First-principles data

According to RPA+ on r2SCAN's orbitals, Na migration by the interstitial mechanism in Y3Al5O12 (garnet, charge +1) (remark: this method missed its lab check) has a migration energy E_m parallel to [1 -1 1] of 0.42 eV.